L21 ErCu2In
functional: isotropic Eliashberg theory in r2SCAN
r2SCAN superconducting transition temperature from isotropic Eliashberg theory including any spin-orbit correction: 0.0 K